DFT results

InGaAs2O8 (C2)
functional: r2SCAN
remark: doubtful: the cell and its end members may not have kept one structure
ΔE_mix vs. C2221 GaAsO4 and C2221 InAsO4: 2.984 meV atom⁻¹